Q: What does HSE06 give for zinc blende BeSe (F-43m)?
A: The calculated band gap is 3.49 eV.
Experimentally, it has a band gap of 4.2 eV.